| Compound | Symmetry | System | Theory | CBM depth below vacuum [eV] |
|---|---|---|---|---|
| In$_2$O(PO$_4$) | P-1, no. 2 | (10-2) surface, outermost layer O, subsurface O and O, from the bulk band edges | r²SCAN | 3.95 |